## amorphous Ga2O3, O atom (neighbours Ga at 1.82 Å (which has 4 O), Ga at 1.91 Å (4 O), Ga at 2.05 Å (5 O); 1.87 Å from the defect) at an O vacancy (charge +1; the missing O was bonded to 3 Ga; nearest metals Ga at 1.7 Å, Ga at 2.0 Å, Ga at 2.3 Å, Ga at 3.3 Å and Ga at 3.3 Å)
HSE06 on r2SCAN geometries results
remark: not checked against measurements; a learned potential made the glass; this form is never the stable one in HSE06
¹⁷O isotropic hyperfine coupling constant: -57.0 MHz
¹⁷O HFC tensor principal value of least magnitude: -45.9 MHz
intermediate-magnitude ¹⁷O A-tensor principal component: -46.1 MHz
¹⁷O hyperfine tensor eigenvalue of greatest magnitude: -79.0 MHz

## gas-phase reaction Cu(acac)(PEt3) → Cu(acac) + PEt3, acac: acetylacetonato
CCSD(T)//PBE0-D3(BJ) results
bond dissociation enthalpy at 298 K: 187.2 kJ mol⁻¹

## methylated amorphous SiO2 (a model of SiOCH), with 2.8 Si-CH3 and 1.4 OH per nm², reaction O-H* + Mo(NtBu)2(NMe2)2 → O-Mo(NtBu)2(NMe2)* + HNMe2 (Mo(NtBu)2(NMe2)2 = bis(tert-butylimido)bis(dimethylamido)molybdenum), 1.45 nm² cell
r2SCAN+rVV10 results
remark: not checked against measurements; one patch of a glass that a learned potential made; the slab may have a lower form
reaction energy before product desorption, relative to the separated reactants: -1.80 eV
ΔE$_{r}$ for non-interacting reactants going to non-interacting products: -0.93 eV
E$_{des}$ of the gaseous product: 0.86 eV

## unpassivated Ru(0001) surface, reaction C5H5* → C5H4* + H* (ligand's decomposition on a metal; following CpH → C5H5* + H), 1.01 nm² cell
r2SCAN+rVV10 results
activation energy barrier (E$_{a}$): 0.91 eV
E$_{a}$,rev: 0.59 eV

## 3-hexyne adsorbed on Si(100)-(2×1), with one OH and one H on each dimer, and every OH on the same side of the row, coverage 0.85 per nm², intact
r2SCAN+rVV10 results
remark: at best metastable, as a reacted form is lower in r2SCAN+rVV10
deformation energy of the surface: 0.22 eV
adsorbate deformation energy: 0.00 eV
interaction energy between the distorted adsorbate and distorted surface: -0.84 eV
E$_{c}$^nl contribution to E$_{ads}$: -0.29 eV

## amorphous In-Ga-Zn-O (In:Ga:Zn = 1:1:2), O atom (bonded to 2 Ga and 2 Zn at 1.84 to 2.24 Å), defect-free, quenched sample 4
HSE06 on r2SCAN geometries results
remark: such values missed their lab check; a learned potential made the glass
nuclear quadrupole coupling constant C_Q of ¹⁷O: -3.26 MHz

## amorphous In-Ga-Zn-O (In:Ga:Zn = 10:1:1), In atom (neighbours O at 2.06, 2.07, 2.13, 2.16 and 2.26 Å; nearest metal Ga at 2.92 Å; 2.65 Å from the defect) at interstitial H (charge +1; as a hydroxyl; nearest metals In at 2.5 Å, In at 2.7 Å, Ga at 2.7 Å, In at 2.8 Å and In at 2.9 Å)
HSE06 ΔSCF on r2SCAN geometries results
remark: not checked against measurements; a learned potential made the glass; includes a lasting rearrangement of the glass; without the cell's charged background, about 0.2 eV higher per unit of positive charge
In 3d binding energy relative to the average for indium in the defect-free film: 0.28 eV

## Bi (single atom) / pristine free-standing graphene, at the transition state for passing through
r2SCAN+rVV10 results
remark: the spin state depends on the k-mesh
Bi magnetic moment (Hirshfeld): 0.45 μB
net spin magnetization: 3 μB

## In$_{2}$O$_{3}$ (amorphous), In atom (bonded to 6 O; 3.44 Å from the defect) at interstitial H (charge -1; as H on metal; nearest metals In at 1.9 Å, In at 1.9 Å, In at 2.7 Å, In at 2.7 Å and In at 3.4 Å)
r2SCAN meta-GGA results
remark: not checked against measurements; a learned potential made the glass; usually not the lowest form at this charge; includes a lasting rearrangement of the glass; without the cell's charged background, about 0.2 eV higher per unit of positive charge; with the core hole its sign may differ
initial-state contribution to the In 1s binding energy shift from the average over In atoms in the defect-free film: -0.11 eV
defect-induced initial-state shift in the In 1s binding energy of the same atom: 0.01 eV

## gas-phase reaction InBr3(NCMe) → InBr3 + MeCN, NCMe: acetonitrile
CCSD(T)//PBE0-D3(BJ) results
bond dissociation enthalpy at 298 K: 79.7 kJ mol⁻¹

## (0001) surface of β-Si$_{3}$N$_{4}$ bearing 6.0 NH$_{2}$ and 6.0 NH per square nanometer, gain peak (mostly the N-H stretch of hydrogen-bonded NH bonded to two Si) in the infrared difference spectrum (after less before, reacting groups only, field normal to the surface, 20 cm-1 line width) of the step N-H* + SiMe3Cl → N-SiMe3* + HCl, 1.5 nm² cell
r2SCAN+rVV10 results
remark: not checked against measurements; the product may have lower forms
ΔI$_{IR}$ gained per cell (equal-height single line): 57 km/mol

## bare Cu(111) slab, reaction HfCp(OMe)3 → Hf(C5H5)(OMe)2* + OMe* (HfCp(OMe)3 = (cyclopentadienyl)trimethoxohafnium), 0.88 nm² cell
RPBE//r2SCAN+rVV10 results
remark: r2SCAN+rVV10 missed its lab check on barriers; crowded by its periodic images
activation energy E$_{a}$ referenced to the adsorbed state: 0.75 eV
E$_{TS}$ − E(separated reactants): 2.03 eV